CaMgAuSi2 in I-4m2, lattice fixed to that of SrMgAuSi2 by r²SCAN → N(E) within ~0.2 eV of EF 0.211 states/eV per atom, VRH shear modulus G 41.15 GPa, Hill Young's modulus EH 101.0 GPa, stiffness matrix element C11 115.7 GPa, stiffness matrix element C12 21.84 GPa, stiffness matrix element C13 36.07 GPa